Relaxed structures from a DFT study of interstitial H near the interface of amorphous La2O3 on amorphous HfO2

They can include metastable forms and reference structures, such as a clean host or a free molecule. Learned potentials proposed many of the starting structures, and made any amorphous part.

A periodic cell (HHf40La36O134, charge +1), relaxed in r2SCAN:
211
Lattice="11 0 0 0 11 0 0 0 24.8596" pbc="T T T"
La 2.001 9.162 0.092
O 4.453 6.191 0.279
O 8.31 2.198 0.425
La 1.31 4.702 0.384
Hf 9.701 7.118 0.369
O 0.621 7.356 0.884
O 0.756 10.828 0.892
La 7.643 10.57 0.963
La 4.36 1.97 1.113
O 0.35 3.04 1.52
La 7.574 4.406 1.52
O 8.911 8.53 1.47
O 5.93 8.61 1.578
O 9.504 5.655 1.764
O 2.918 8.548 2.06
O 6.006 0.633 2.276
O 3.636 3.855 2.33
La 4.025 6.063 2.856
La 0.739 0.801 2.991
O 3.235 0.864 3.132
O 6.354 5.748 3.064
La 4.562 9.813 3.23
La 0.774 7.985 3.327
O 9.448 0.161 3.38
La 7.696 7.731 3.435
O 8.129 3.502 3.576
La 10.583 4.304 3.698
O 1.555 5.891 3.774
La 7.537 1.258 4.038
La 3.409 2.817 4.521
O 9.728 7.853 4.493
O 6.607 9.45 4.515
O 1.087 10.034 4.495
O 0.931 2.593 4.553
O 4.251 4.955 5.034
O 3.88 8.182 4.956
O 5.716 2.27 5.283
La 6.569 4.528 5.323
La 9.851 10.088 5.687
O 7.307 6.689 5.821
O 9.975 4.387 5.885
O 8.473 0.939 6.225
La 2.656 10.537 6.236
La 2.578 6.427 6.313
O 0.647 7.659 6.542
La 5.646 8.247 6.541
La 9.572 6.571 6.658
O 2.775 1.955 6.753
La 0.401 2.653 6.914
O 5.078 10.491 7.122
O 0.548 10.924 7.192
La 6.548 1.249 7.442
O 1.626 4.576 7.633
O 9.128 8.838 7.647
O 3.06 8.776 7.811
O 6.429 3.604 7.861
O 4.319 5.88 7.852
La 3.887 3.532 8.194
La 0.65 8.909 8.511
O 9.479 5.958 9.008
O 5.883 8.096 9.104
O 0.26 2.494 9.352
La 4.371 10.024 9.4
O 4.498 1.437 9.487
O 7.311 0.146 9.583
La 7.567 4.763 9.563
La 8.032 8.863 9.674
La 0.598 5.032 9.883
O 1.72 7.108 9.939
La 4.008 6.651 9.955
O 2.082 10.382 9.991
La 9.607 0.915 10.2
O 2.836 4.046 10.289
O 10.223 9.578 10.411
O 8.448 2.959 10.543
La 2.046 1.527 10.57
O 5.755 4.118 11.165
La 6.162 1.784 11.283
O 3.901 8.595 11.539
La 1.32 8.8 11.717
O 8.041 5.517 11.982
O 10.997 1.413 12.14
O 7.502 9.233 12.178
O 3.733 1.604 12.275
O 4.392 5.927 12.33
O 10.814 7.026 12.292
O 8.377 0.982 12.362
O 0.909 4.589 12.376
La 3.162 3.906 12.678
La 9.402 3.285 12.821
Hf 6.287 5.085 12.896
La 8.705 7.475 13.078
O 1.864 10.563 13.233
Hf 4.237 7.731 13.317
O 7.068 3.177 13.389
O 2.25 7.42 13.545
O 5.881 0.658 13.573
Hf 7.726 10.625 13.551
O 6.236 7.121 13.654
Hf 0.759 6.114 13.783
Hf 0.237 0.523 13.945
Hf 3.615 0.445 13.962
O 9.744 9.958 14.065
O 1.705 1.961 14.38
O 4.31 9.513 14.376
O 5.171 4.396 14.507
O 10.549 4.598 14.675
O 10.115 2.019 14.82
O 2.289 4.871 14.814
O 7.9 5.801 14.919
O 4.198 2.01 15.049
Hf 6.241 2.269 14.991
O 10.335 7.286 14.97
O 7.7 0.705 15.435
O 7.628 8.949 15.353
O 4.442 7.129 15.466
Hf 0.986 3.343 15.596
Hf 6.524 7.088 15.745
Hf 9.741 8.957 16.036
O 2.743 10.884 15.956
Hf 3.978 4.757 16.11
O 10.981 10.938 16.128
O 7.996 3.195 16.161
Hf 9.467 5.507 16.2
Hf 3.966 9.118 16.373
O 5.204 0.14 16.451
Hf 9.325 1.454 16.675
O 2.688 3.312 16.769
O 5.285 3.102 16.886
O 0.36 5.789 16.913
Hf 6.856 10.288 16.979
O 8.735 7.253 17.064
Hf 3.731 1.522 17.175
O 10.725 2.957 17.174
O 5.932 5.567 17.2
O 2.269 8.376 17.193
O 5.782 8.493 17.191
O 8.841 10.406 17.396
Hf 1.45 10.33 17.543
O 3.343 5.98 17.603
O 7.35 1.519 17.838
Hf 6.995 3.743 17.806
O 10.865 8.943 17.753
O 8.713 4.896 18.043
O 1.824 1.335 18.077
O 3.526 10.326 18.246
Hf 1.442 6.616 18.281
H 6.971 1.109 18.631
O 9.861 1.187 18.93
Hf 4.829 6.264 18.945
O 1.452 4.544 19.023
O 6.318 10.332 18.984
O 4.647 1.676 19.145
Hf 0.622 2.707 19.112
Hf 8.925 6.538 19.197
O 8.514 8.524 19.268
Hf 9.819 10.07 19.293
O 6.869 6.519 19.624
O 0.835 10.463 19.568
O 7.151 3.197 19.747
O 10.896 6.955 19.673
O 4.57 4.531 19.794
Hf 4.497 10.774 19.933
O 4.805 7.983 20.047
O 2.813 6.625 20.065
Hf 6.709 8.615 20.164
O 10.062 3.289 20.406
Hf 8.57 1.883 20.6
O 1.789 2.627 20.814
Hf 5.317 2.819 20.797
Hf 2.482 4.687 20.824
O 8.586 10.819 20.855
O 3.146 9.662 21.095
O 10.364 9.108 21.238
O 9.105 5.866 21.295
O 5.777 9.965 21.408
O 0.713 5.238 21.527
Hf 1.223 9.974 21.451
O 4.191 1.066 21.646
O 6.772 1.713 21.733
Hf 3.652 7.674 21.831
O 7.609 7.957 21.812
Hf 10.861 7.052 21.933
O 3.796 3.516 22.007
O 6.182 4.267 22.269
Hf 10.201 4.095 22.355
O 1.58 8.139 22.409
O 9.164 2.217 22.513
Hf 7.405 5.962 22.515
O 3.044 5.866 22.571
Hf 8.617 9.563 22.584
O 1.113 0.458 22.676
O 5.425 6.716 22.676
Hf 2.523 2.032 22.795
Hf 5.054 10.741 23.139
O 0.714 3.137 23.389
O 9.764 8.101 23.399
O 8.44 4.419 23.458
Hf 7.279 2.599 23.589
Hf 4.556 4.805 23.591
O 4.15 8.854 23.631
O 10.668 5.76 23.684
O 6.748 9.461 23.841
O 9.111 10.761 24.002
O 3.399 0.603 24.108
O 6.085 1.005 24.256
O 3.131 3.412 24.345
O 7.455 6.654 24.464
La 10.529 1.45 24.613
Hf 5.721 7.774 24.653
O 5.886 3.665 24.772

A periodic cell (HHf40La36O134, net moment 1 μB), relaxed in r2SCAN:
211
Lattice="11 0 0 0 11 0 0 0 24.8596" pbc="T T T"
La 1.967 9.185 0.093
La 1.237 4.719 0.327
O 4.415 6.183 0.294
O 8.276 2.196 0.377
Hf 9.673 7.137 0.354
O 0.591 7.374 0.875
La 7.612 10.57 0.922
O 0.702 10.846 0.869
La 4.36 1.963 1.101
O 8.867 8.543 1.449
O 0.318 3.047 1.5
La 7.58 4.381 1.48
O 5.902 8.585 1.591
O 9.496 5.655 1.734
O 2.891 8.579 2.06
O 6.006 0.617 2.264
O 3.702 3.824 2.354
La 4.035 6.028 2.848
La 0.75 0.803 2.969
O 3.241 0.855 3.11
O 6.37 5.728 3.057
La 4.557 9.806 3.234
La 0.802 7.974 3.344
O 9.478 0.163 3.393
La 7.693 7.722 3.417
O 8.15 3.488 3.553
La 10.594 4.287 3.686
O 1.574 5.87 3.762
La 7.562 1.245 4.014
O 0.962 2.59 4.538
La 3.446 2.785 4.527
O 9.732 7.854 4.463
O 6.607 9.431 4.518
O 1.103 10.038 4.48
O 4.275 4.95 5.03
O 3.867 8.192 4.976
O 5.752 2.264 5.264
La 6.591 4.514 5.302
La 9.869 10.08 5.689
O 7.323 6.666 5.813
O 10.008 4.375 5.88
O 8.486 0.928 6.198
La 2.647 10.459 6.247
La 2.605 6.389 6.319
O 0.683 7.679 6.486
La 5.672 8.227 6.547
La 9.605 6.573 6.618
O 2.82 1.916 6.729
La 0.475 2.613 6.906
O 5.061 10.456 7.123
O 0.563 10.868 7.192
La 6.561 1.225 7.416
O 1.663 4.543 7.639
O 9.107 8.838 7.646
O 3.074 8.673 7.846
O 6.469 3.536 7.93
O 4.334 5.823 7.867
La 3.891 3.484 8.258
La 0.647 8.824 8.54
O 9.601 6.05 8.941
O 5.921 8.116 9.091
O 0.498 2.37 9.319
La 4.364 9.962 9.387
O 7.412 0.241 9.524
O 4.468 1.374 9.547
La 7.699 4.826 9.55
La 8.059 8.927 9.686
La 0.552 4.928 9.904
La 3.955 6.611 9.95
O 1.678 7.081 10.002
O 2.088 10.32 9.997
La 9.708 0.991 10.177
O 2.876 4.053 10.357
O 10.243 9.619 10.397
O 9.117 3.373 10.514
La 2.135 1.434 10.712
O 5.892 4.096 11.106
La 6.127 1.779 11.294
O 3.906 8.564 11.529
O 7.862 5.921 11.751
La 1.303 8.861 11.769
O 8.362 1.194 12.131
O 0.092 1.355 12.211
O 4.407 5.874 12.318
O 7.64 9.555 12.311
O 3.866 1.653 12.374
O 0.908 4.649 12.408
O 10.782 7.105 12.354
La 3.129 3.915 12.769
Hf 6.357 5.144 12.811
La 9.612 3.262 12.856
La 8.663 7.679 13.089
O 2.048 10.745 13.185
Hf 4.223 7.683 13.29
O 7.196 3.316 13.351
O 6.027 0.764 13.596
O 6.221 7.189 13.645
O 2.219 7.476 13.564
Hf 8.04 10.982 13.617
Hf 0.723 6.168 13.809
Hf 3.886 0.369 14.017
Hf 0.437 0.593 14.128
O 9.878 9.904 14.124
O 4.365 9.408 14.369
O 9.598 1.552 14.544
O 5.223 4.39 14.482
O 1.353 2.301 14.603
O 10.581 4.57 14.721
O 7.896 5.853 14.837
O 2.382 5.03 14.872
Hf 6.292 2.47 14.967
O 10.307 7.255 15.024
O 4.199 2.012 15.078
O 4.436 7.043 15.444
O 7.64 8.954 15.382
O 7.493 0.803 15.647
Hf 6.543 7.136 15.718
O 2.639 10.858 15.854
Hf 1.127 3.711 15.967
O 8.048 3.37 16.1
Hf 4.108 4.892 16.105
Hf 9.397 5.466 16.147
Hf 9.687 8.944 16.059
O 10.959 0.077 16.203
O 5.04 10.936 16.326
Hf 3.913 9.057 16.364
Hf 9.293 1.45 16.626
O 5.468 3.015 16.893
O 2.913 3.426 16.866
O 0.407 5.68 16.875
Hf 6.758 10.251 16.999
O 8.685 7.225 17.051
Hf 3.796 1.517 17.165
O 10.676 2.925 17.154
O 5.935 5.584 17.188
O 2.197 8.38 17.204
O 5.684 8.404 17.23
O 8.782 10.464 17.414
Hf 1.436 10.373 17.535
O 3.334 6.051 17.614
O 10.822 8.979 17.731
Hf 7.076 3.817 17.866
H 6.997 1.165 17.986
O 1.854 1.398 18.029
O 8.793 4.922 18.062
O 7.816 1.835 18.204
O 3.486 10.353 18.228
Hf 1.424 6.623 18.289
O 1.42 4.518 18.994
Hf 4.81 6.299 18.954
O 6.195 10.284 18.986
O 10.058 1.109 19.086
O 4.62 1.698 19.145
Hf 0.577 2.646 19.152
Hf 8.894 6.564 19.198
O 8.465 8.54 19.239
Hf 9.823 10.062 19.304
O 6.839 6.529 19.605
O 10.863 6.979 19.645
O 0.898 10.371 19.561
O 4.473 4.579 19.808
O 7.047 3.445 19.855
Hf 4.452 10.795 19.939
O 2.72 6.651 20.067
O 4.772 7.947 20.118
Hf 6.669 8.635 20.158
O 9.966 3.331 20.335
Hf 8.465 1.907 20.419
O 1.728 2.621 20.827
Hf 5.266 2.861 20.779
Hf 2.433 4.693 20.808
O 8.488 10.799 20.796
O 3.136 9.661 21.141
O 10.328 9.128 21.235
O 9.065 5.889 21.291
O 5.738 9.977 21.416
O 0.654 5.239 21.499
Hf 1.208 9.966 21.463
O 4.13 1.075 21.66
O 6.716 1.719 21.656
O 7.561 7.961 21.813
Hf 10.818 7.05 21.938
Hf 3.607 7.663 21.86
O 3.737 3.527 22.007
Hf 10.128 4.075 22.291
O 6.126 4.264 22.305
O 9.099 2.221 22.426
O 1.534 8.14 22.429
Hf 7.36 5.964 22.515
Hf 8.57 9.585 22.536
O 2.987 5.859 22.585
O 1.081 0.464 22.674
O 5.381 6.702 22.698
Hf 2.49 2.029 22.802
Hf 4.999 10.73 23.132
O 0.659 3.153 23.361
O 8.404 4.417 23.437
O 9.714 8.112 23.384
Hf 7.25 2.593 23.512
Hf 4.513 4.793 23.608
O 4.108 8.836 23.648
O 10.621 5.769 23.664
O 6.695 9.454 23.846
O 9.068 10.77 23.96
O 3.356 0.591 24.123
O 6.055 1.008 24.208
O 3.084 3.402 24.357
O 7.423 6.647 24.463
La 10.482 1.462 24.571
Hf 5.687 7.765 24.659
O 5.856 3.655 24.772

A periodic cell (HHf40La36O134, net moment 1 μB), relaxed in r2SCAN:
211
Lattice="11 0 0 0 11 0 0 0 24.8596" pbc="T T T"
La 2.014 9.166 0.098
O 4.459 6.196 0.289
O 8.311 2.199 0.442
La 1.323 4.711 0.374
Hf 9.708 7.132 0.375
O 0.628 7.366 0.898
O 0.766 10.829 0.903
La 7.644 10.579 0.951
La 4.369 1.976 1.106
O 0.356 3.054 1.53
La 7.585 4.413 1.518
O 8.921 8.548 1.48
O 5.939 8.608 1.595
O 9.498 5.681 1.789
O 2.928 8.551 2.071
O 6.01 0.635 2.284
O 3.648 3.858 2.339
La 4.035 6.068 2.857
La 0.75 0.809 2.995
O 3.242 0.866 3.146
O 6.362 5.751 3.071
La 4.573 9.818 3.236
La 0.781 7.989 3.333
O 9.468 0.174 3.407
La 7.708 7.733 3.433
O 8.137 3.506 3.58
La 10.592 4.31 3.698
O 1.564 5.896 3.784
La 7.545 1.265 4.038
La 3.418 2.824 4.525
O 9.735 7.859 4.501
O 6.619 9.452 4.523
O 1.095 10.036 4.498
O 0.942 2.602 4.559
O 4.261 4.964 5.041
O 3.889 8.189 4.966
O 5.725 2.275 5.283
La 6.577 4.532 5.329
La 9.854 10.094 5.688
O 7.313 6.691 5.829
O 9.98 4.39 5.887
O 8.47 0.942 6.231
La 2.662 10.544 6.237
La 2.587 6.429 6.327
La 5.655 8.255 6.545
O 0.653 7.655 6.55
La 9.578 6.572 6.667
O 2.784 1.958 6.755
La 0.411 2.66 6.922
O 5.08 10.495 7.123
O 0.551 10.929 7.192
La 6.545 1.256 7.449
O 1.631 4.576 7.639
O 9.131 8.838 7.646
O 3.058 8.788 7.812
O 6.431 3.61 7.868
O 4.319 5.878 7.868
La 3.883 3.528 8.217
La 0.652 8.916 8.514
O 9.483 5.954 9.014
O 5.88 8.103 9.105
O 0.268 2.494 9.355
La 4.365 10.03 9.408
O 4.508 1.437 9.486
O 7.314 0.148 9.576
La 7.568 4.765 9.582
La 8.029 8.871 9.676
La 0.6 5.032 9.909
O 1.727 7.107 9.937
La 4.017 6.651 9.975
O 2.079 10.388 9.995
La 9.601 0.92 10.199
O 2.837 4.045 10.304
O 10.223 9.575 10.407
O 8.457 2.964 10.548
La 2.027 1.522 10.618
O 5.759 4.12 11.184
La 6.156 1.788 11.303
O 3.897 8.592 11.546
La 1.322 8.787 11.72
O 8.045 5.513 11.984
O 10.973 1.413 12.13
O 7.488 9.229 12.157
O 3.75 1.613 12.27
O 4.399 5.934 12.338
O 10.819 7.001 12.274
O 8.36 0.983 12.357
O 0.917 4.571 12.385
La 3.182 3.907 12.704
La 9.39 3.269 12.845
Hf 6.295 5.095 12.923
La 8.71 7.477 13.067
O 1.871 10.579 13.194
Hf 4.236 7.735 13.339
O 7.055 3.171 13.411
O 2.243 7.414 13.547
Hf 7.724 10.61 13.545
O 5.879 0.646 13.58
O 6.24 7.138 13.655
Hf 0.754 6.102 13.786
Hf 0.232 0.494 13.936
Hf 3.611 0.458 13.973
O 9.739 9.927 13.989
O 1.716 1.952 14.348
O 4.29 9.522 14.38
O 5.16 4.431 14.516
O 10.552 4.586 14.682
O 10.154 2.007 14.832
O 2.281 4.873 14.826
O 7.885 5.786 14.894
O 10.324 7.267 14.948
O 4.203 2.041 15.031
Hf 6.247 2.241 15.017
O 7.629 8.962 15.334
O 7.731 0.707 15.422
O 4.448 7.143 15.474
Hf 0.993 3.322 15.583
Hf 6.535 7.099 15.753
Hf 9.755 8.941 16.02
O 10.984 10.84 16.026
O 2.754 10.924 15.952
Hf 3.98 4.761 16.128
O 8.025 3.209 16.166
Hf 9.441 5.473 16.201
O 5.237 0.186 16.428
Hf 3.954 9.15 16.39
Hf 9.364 1.419 16.698
O 2.691 3.306 16.765
O 5.292 3.103 16.889
O 0.31 5.814 16.942
O 8.675 7.229 17.032
Hf 6.872 10.304 16.979
Hf 3.723 1.518 17.185
O 10.748 2.951 17.169
O 5.932 5.572 17.208
O 2.286 8.366 17.193
O 5.786 8.518 17.186
O 8.872 10.396 17.374
O 3.333 5.983 17.615
Hf 1.403 10.337 17.552
O 10.886 8.811 17.715
O 7.357 1.502 17.806
Hf 7.008 3.737 17.807
O 1.811 1.349 18.088
O 8.712 4.896 18.062
O 3.549 10.35 18.236
Hf 1.417 6.676 18.268
H 7.008 1.118 18.625
Hf 4.83 6.285 18.945
O 9.825 1.256 18.971
O 1.446 4.561 19.03
O 6.322 10.35 18.98
Hf 0.615 2.728 19.118
O 4.643 1.683 19.155
Hf 8.934 6.566 19.186
Hf 9.912 10.089 19.248
O 8.539 8.544 19.255
O 6.883 6.545 19.625
O 0.955 10.371 19.595
O 7.157 3.17 19.738
O 10.901 6.961 19.705
O 4.588 4.551 19.799
Hf 4.498 10.775 19.939
O 4.823 8.009 20.049
O 2.821 6.649 20.071
Hf 6.74 8.641 20.154
O 10.074 3.312 20.443
Hf 8.591 1.879 20.624
O 1.798 2.641 20.818
Hf 5.325 2.824 20.797
Hf 2.484 4.705 20.817
O 8.615 10.829 20.862
O 3.18 9.682 21.163
O 9.11 5.877 21.309
O 10.378 9.109 21.258
O 5.806 9.989 21.41
Hf 1.226 9.975 21.488
O 0.728 5.249 21.555
O 4.2 1.083 21.653
O 6.776 1.729 21.753
Hf 3.664 7.686 21.831
O 7.617 7.976 21.819
Hf 10.867 7.064 21.938
O 3.805 3.533 22.005
O 6.195 4.281 22.273
Hf 10.204 4.109 22.373
O 1.597 8.133 22.428
O 9.175 2.229 22.547
Hf 7.417 5.978 22.523
O 3.06 5.876 22.578
Hf 8.64 9.579 22.565
O 1.113 0.491 22.691
O 5.438 6.728 22.689
Hf 2.53 2.043 22.79
Hf 5.059 10.742 23.138
O 0.722 3.153 23.406
O 9.771 8.107 23.411
O 8.441 4.432 23.48
Hf 7.285 2.609 23.596
Hf 4.566 4.817 23.585
O 10.672 5.767 23.711
O 4.161 8.858 23.653
O 6.746 9.469 23.854
O 9.119 10.766 24.003
O 3.405 0.609 24.115
O 6.086 1.012 24.263
O 3.143 3.419 24.347
O 7.467 6.667 24.478
La 10.538 1.455 24.613
Hf 5.728 7.782 24.661
O 5.891 3.673 24.781

A periodic cell (HHf40La36O134, charge -1), relaxed in r2SCAN:
211
Lattice="11 0 0 0 11 0 0 0 24.8596" pbc="T T T"
La 1.973 9.152 0.077
La 1.247 4.66 0.303
O 4.436 6.15 0.281
O 8.269 2.162 0.389
Hf 9.696 7.077 0.369
O 0.614 7.314 0.888
O 0.759 10.815 0.9
La 7.598 10.519 0.954
La 4.364 1.941 1.093
O 0.318 3.003 1.509
La 7.59 4.334 1.464
O 8.893 8.473 1.481
O 5.91 8.551 1.585
O 9.513 5.598 1.749
O 2.903 8.53 2.063
O 5.986 0.604 2.277
O 3.652 3.81 2.345
La 4.031 6.004 2.821
La 0.75 0.793 2.973
O 6.364 5.696 3.049
O 3.238 0.828 3.155
La 4.548 9.779 3.232
La 0.784 7.968 3.322
O 9.475 0.139 3.409
La 7.689 7.688 3.425
O 8.155 3.463 3.557
La 10.598 4.276 3.685
O 1.572 5.885 3.811
La 7.554 1.227 4.017
La 3.444 2.777 4.531
O 9.727 7.838 4.478
O 6.609 9.415 4.506
O 1.092 10.015 4.485
O 0.965 2.584 4.55
O 4.274 4.944 5.026
O 3.866 8.22 5.01
O 5.753 2.258 5.265
La 6.592 4.505 5.297
La 9.865 10.07 5.692
O 7.317 6.66 5.821
O 10.002 4.373 5.88
O 8.471 0.914 6.203
La 2.65 10.469 6.236
La 2.595 6.401 6.3
O 0.673 7.684 6.517
La 9.604 6.57 6.627
La 5.676 8.236 6.562
O 2.823 1.934 6.745
La 0.478 2.631 6.916
O 5.068 10.472 7.122
O 0.558 10.887 7.189
La 6.556 1.239 7.427
O 1.669 4.564 7.633
O 9.091 8.832 7.665
O 6.463 3.567 7.898
O 4.336 5.873 7.861
O 3.061 8.729 7.859
La 3.905 3.522 8.251
La 0.645 8.853 8.546
O 9.612 6.028 8.945
O 5.905 8.148 9.1
O 0.465 2.42 9.33
La 4.358 10.012 9.394
O 7.399 0.242 9.541
O 4.494 1.414 9.529
La 7.686 4.838 9.542
La 8.047 8.929 9.719
La 0.574 4.974 9.915
La 3.973 6.66 9.953
O 1.694 7.116 10.003
O 2.076 10.366 10.007
La 9.697 0.994 10.184
O 2.885 4.088 10.341
O 10.232 9.619 10.404
O 9 3.325 10.533
La 2.121 1.484 10.702
O 5.863 4.139 11.095
La 6.163 1.813 11.303
O 3.913 8.623 11.548
O 7.834 5.988 11.709
La 1.298 8.887 11.775
O 8.37 1.176 12.154
O 0.095 1.352 12.181
O 3.864 1.672 12.347
O 4.409 5.935 12.318
O 10.795 7.102 12.333
O 7.625 9.554 12.335
O 0.929 4.654 12.391
La 3.156 3.95 12.751
Hf 6.358 5.186 12.791
La 9.615 3.241 12.873
La 8.685 7.696 13.109
O 2.052 10.739 13.207
O 7.195 3.343 13.316
Hf 4.229 7.738 13.313
O 6.031 0.794 13.589
O 6.227 7.216 13.646
O 2.225 7.516 13.563
Hf 8.043 10.977 13.651
Hf 0.737 6.185 13.806
Hf 3.881 0.401 13.989
Hf 0.421 0.584 14.125
O 9.879 9.892 14.081
O 4.427 9.468 14.411
O 5.233 4.42 14.458
O 9.608 1.534 14.552
O 1.364 2.291 14.575
O 10.588 4.582 14.689
O 2.4 5.052 14.837
O 7.923 5.893 14.832
Hf 6.31 2.494 14.955
O 10.34 7.261 15.01
O 4.22 2.025 15.056
O 4.44 7.07 15.444
O 7.668 8.965 15.425
O 7.483 0.819 15.666
Hf 6.542 7.149 15.713
Hf 1.145 3.721 15.926
O 2.746 10.905 15.901
O 8.068 3.42 16.037
Hf 4.135 4.918 16.093
Hf 9.77 8.964 16.074
O 0.043 10.951 16.134
Hf 9.4 5.431 16.15
Hf 3.927 9.128 16.403
O 5.136 0.036 16.504
Hf 9.294 1.48 16.705
O 2.924 3.457 16.834
O 0.432 5.671 16.839
O 5.461 3.065 16.862
Hf 3.785 1.548 17.147
O 10.691 2.984 17.101
O 8.763 7.215 17.081
O 2.195 8.386 17.15
Hf 6.835 10.251 17.055
O 5.941 5.616 17.184
O 5.745 8.457 17.171
O 8.84 10.435 17.315
O 3.356 6.059 17.618
Hf 1.419 10.364 17.597
O 10.837 8.975 17.811
Hf 7.111 3.732 17.872
O 1.883 1.406 17.988
O 7.891 1.909 18.136
O 8.784 4.912 18.077
Hf 1.431 6.592 18.273
O 3.455 10.279 18.266
O 10.18 1.093 18.779
O 1.45 4.491 18.971
Hf 4.829 6.237 18.962
O 6.15 10.216 18.981
O 4.615 1.659 19.134
Hf 0.602 2.618 19.125
Hf 8.906 6.582 19.165
O 8.415 8.583 19.255
Hf 9.749 10.12 19.349
H 8.133 0.126 19.375
O 6.845 6.501 19.649
O 10.869 6.853 19.602
O 0.897 10.459 19.619
O 4.464 4.529 19.807
O 7.022 3.421 19.862
Hf 4.43 10.757 19.944
O 2.701 6.61 20.086
O 4.746 7.91 20.092
Hf 6.641 8.57 20.202
Hf 8.444 1.761 20.31
O 9.981 3.165 20.337
O 1.758 2.566 20.804
Hf 5.285 2.808 20.769
Hf 2.445 4.636 20.8
O 3.111 9.614 21.145
O 10.387 8.9 21.174
O 9.11 10.938 21.232
O 9.081 5.828 21.294
O 5.749 9.943 21.412
O 0.656 5.133 21.485
Hf 1.169 9.909 21.469
O 6.745 1.624 21.606
O 4.139 1.025 21.666
O 7.618 7.955 21.833
Hf 10.868 6.956 21.929
Hf 3.589 7.618 21.853
O 3.752 3.476 22.006
Hf 10.101 4.001 22.284
O 6.139 4.201 22.308
O 9.084 2.216 22.515
Hf 7.376 5.927 22.496
O 1.564 8.074 22.453
O 2.992 5.805 22.588
Hf 8.706 9.517 22.618
O 1.113 0.382 22.729
O 5.395 6.663 22.673
Hf 2.491 1.974 22.793
Hf 5.025 10.697 23.139
O 0.67 3.087 23.347
O 9.844 8.058 23.42
Hf 7.273 2.556 23.488
O 8.388 4.41 23.463
Hf 4.526 4.745 23.598
O 4.127 8.801 23.645
O 10.637 5.685 23.675
O 6.714 9.434 23.854
O 3.39 0.555 24.139
O 9.154 10.62 24.137
O 6.076 0.984 24.202
O 3.094 3.354 24.349
O 7.453 6.643 24.442
La 10.476 1.416 24.571
Hf 5.705 7.735 24.643
O 5.85 3.626 24.789
